According to r²SCAN, monoclinic Ba2Sr3Zn4 (P2_1/c) has a current spin polarization of -8 %.
According to r²SCAN+U, tetragonal TiNbO4 (I-4m2) has a current spin polarization of 24 %.
According to r²SCAN, tetragonal Fr2YbF4 (I4/mmm) has a current spin polarization of 10 %.
At the r²SCAN+rVV10 level, tetragonal Rb4RhSbBr12 (P4/mmm) shows a current spin polarization of -24 %.